optPBE-vdW gives Si3C2Ge (Cm) an electronic DOS in a window of about ±0.4 eV centered on the Fermi energy of 0.148 states/eV per atom.
WC gives zirconium boride (Zr3B4) (Immm, orthorhombic) an electronic DOS in a window of about ±0.4 eV centered on the Fermi energy of 0.450 states/eV per atom.
PBEsol predicts that the Ti-Cu compound TiCu2 (P6/mmm, hexagonal) has an electronic DOS in a window of about ±0.4 eV centered on the Fermi energy of 0.701 states/eV per atom.
r²SCAN predicts that Ga4Al2N5Sb (P3m1, trigonal) has an electronic DOS in a window of about ±0.4 eV centered on the Fermi energy of 0.089 states/eV per atom.
AM05 predicts that the Mg-Cd-Sc-In compound Mg2CdSc6In3 (C2/m, monoclinic) has an electronic DOS in a window of about ±0.4 eV centered on the Fermi energy of 0.922 states/eV per atom.
r²SCAN predicts that MoSn2 (I4/mcm) has an electronic DOS in a window of about ±0.4 eV centered on the Fermi energy of 0.441 states/eV per atom.
r2SCAN+D3(BJ)-ATM gives iridium tungsten oxide (Ir3WO8) (Immm, orthorhombic) an electronic DOS in a window of about ±0.4 eV centered on the Fermi energy of 0.348 states/eV per atom, a spin polarization near EF of 23.88 % and a largest local magnetic moment (spin contribution) of 0.359 μB.
r2SCAN+SOC gives TiSn3S6Te2 (P3m1, trigonal) (uniaxial [11-20] strain of -3%) an electronic DOS in a window of about ±0.4 eV centered on the Fermi energy of 0.260 states/eV per atom.
HSE06 gives Mg2Lu3In (P-3m1) an electronic DOS in a window of about ±0.4 eV centered on the Fermi energy of 0.560 states/eV per atom and a maximum zone-centre phonon frequency ω_max of the modelled cell of 230.3 cm-1.
TPSS gives Nb2WB6 (R-3m) an electronic DOS in a window of about ±0.4 eV centered on the Fermi energy of 0.387 states/eV per atom.
PBEsol predicts that the La-Y-Nb-Ru compound LaYNb4Ru6 (I4/mmm, tetragonal) has an electronic DOS in a window of about ±0.4 eV centered on the Fermi energy of 0.748 states/eV per atom, a Voigt–Reuss–Hill shear modulus of 61.02 GPa, a Hill-averaged Young's modulus of 163.4 GPa, a maximum zone-centre phonon frequency ω_max of the modelled cell of 245.1 cm-1, an energy relative to the composition-weighted average of YNb2Ru3 and LaNb2Ru3 in their P4/mmm forms of 16.31 meV atom⁻¹ and a Poisson's ratio (Voigt–Reuss–Hill average) of 0.339.
HSE06 gives the Hf-Ru compound Hf2Ru (P4/mmm, tetragonal) an electronic DOS in a window of about ±0.4 eV centered on the Fermi energy of 0.549 states/eV per atom.
r²SCAN predicts that the Pd-Pt-Ag compound PdPt5Ag2 (P2/m, monoclinic) has an electronic DOS in a window of about ±0.4 eV centered on the Fermi energy of 1.089 states/eV per atom, a maximum zone-centre phonon frequency ω_max of the modelled cell of 214.7 cm-1 and an energy relative to the composition-weighted average of Pt3Ag and Pd3Ag in their R-3m forms of -16.26 meV atom⁻¹.
rSCAN predicts that Fe2CoNiPd4P4 (I-42m, tetragonal) has an electronic DOS in a window of about ±0.4 eV centered on the Fermi energy of 0.369 states/eV per atom.
optB88-vdW gives the Hf-Sc-Co compound HfScCo (Ima2, orthorhombic) an electronic DOS in a window of about ±0.4 eV centered on the Fermi energy of 1.109 states/eV per atom.
r²SCAN predicts that Al8N5P3 (P3m1, trigonal) (at the lattice parameters of Ga8N5P3) has an electronic DOS in a window of about ±0.4 eV centered on the Fermi energy of 0.028 states/eV per atom.